formula & symmetry & case & method & work function Φ [eV] & lab value \\
\hline
CaGe2Zn2 (101) & I4/mmm & terminated by Zn over Ge & r2SCAN & 4.5 & - \\
In2Mg3Zn (100) & P4/mmm & terminated by Zn (out of ZnIn2) over 2 Mg (out of 3 Mg) and ZnIn2 & r2SCAN & 4.0 & - \\
orthorhombic Ge3Ru2 (010) & - & terminated by Ru over RuGe2 & r2SCAN & 4.6 & - \\
Ti5NbC5 & C2/m & (001) surface, ending in Ti over TiC & r2SCAN & 2.8 & - \\
As4Eu3Pd4 (001) & Pmmm & terminated by a half layer of Eu over As & r2SCAN & 2.6 & - \\
Ag3AuF12 & P-1 & (1-10) surface, ending in F over F and F & r2SCAN & 8.6 & - \\
Ga2NiRu (111) & P4/mmm & terminated by Ga2NiRu over Ga2NiRu & r2SCAN & 4.9 & - \\
EuP2Pd2 (103) & I4/mmm & terminated by Pd over P & r2SCAN & 4.0 & - \\
Hf4NbC5 & R-3m & (10-11) surface, ending in half a plane of C over Hf, C, Hf, C and Nb & r2SCAN & 4.0 & - \\
AuPdY2 (100) & P21/m & terminated by 2 Y over PdAu & r2SCAN & 3.1 & - \\
Ca2Ir3PdGa4 & P-4m2 & (101) surface, ending in half a plane of Ca over IrGa & r2SCAN & 3.5 & - \\
L12 Ti3Al & Pm-3m & (110) surface, ending in TiAl over 2 Ti & r2SCAN & 3.8 & - \\
AlTe4Y5 (100) & I4/m & terminated by a half layer of YTe over Te & r²SCAN+rVV10 & 3.0 & - \\
rock-salt tantalum carbide (100) & - & terminated by TaC over TaC & r2SCAN & 3.6 & TaC (Fm-3m): work function = 3.8 eV \\
La8Cu3O16 & P1 & (010) surface, ending in 2 O over La & r2SCAN & 4.4 & - \\
C15 Mn2U (100) & - & terminated by 2 Mn over U & r2SCAN & 3.4 & - \\
AuFNi (021) & Cmc21 & terminated by a half layer of Au over Au and Ni & r2SCAN & 4.5 & - \\
Ge2NdRh2 (101) & I4/mmm & terminated by Nd over Rh & r2SCAN & 2.5 & - \\
Hf4N & Pm-3m & (111) surface, ending in N over 4 Hf & r2SCAN & 4.3 & - \\
CaCu5-type Co5La (10-10) & - & terminated by LaCo over Co & r2SCAN & 2.6 & - \\
Ca2Ni12P7 (10-10) & P-6 & terminated by NiP over Ni & r2SCAN & 4.9 & - \\
Al4Au3Ca2Ga (001) & P-4m2 & terminated by Al over AuGa & r2SCAN & 3.9 & - \\
Al12Si (100) & Im-3 & terminated by 4 Al over 4 Al & r2SCAN & 4.2 & - \\
Cu2DyGaO7Sr2 (411) & Ima2 & terminated by O over O (out of Cu2O5) and Sr & r2SCAN & 4.4 & - \\
CSi6V10 (10-10) & P-31m & terminated by 2 Si over 2 V & r2SCAN & 4.8 & - \\
SrRu4Sb12 & Im-3 & (211) surface, ending in Sb over Sb and Sb & r2SCAN & 4.7 & - \\
Cu2LaSi2Y (0001) & P-3m1 & terminated by CuSi over Y & r2SCAN & 5.0 & - \\
CoNi7 (10-11) & P-6m2 & terminated by CoNi over 2 Ni & r2SCAN & 4.5 & - \\
SrAg2 & Imma & (011) surface, ending in SrAg over Ag & r2SCAN & 2.6 & - \\
Hf4CN3 & Pm-3m & (210) surface, ending in Hf2CN over Hf2N2 & r2SCAN & 2.8 & - \\
Rh2CrSn & I4/mmm & (101) surface, ending in half a plane of Cr over Rh & r2SCAN & 3.8 & - \\
GaRh4Zn2Zr (001) & P4/mmm & terminated by 2 Rh over ZrZn & r2SCAN & 4.3 & - \\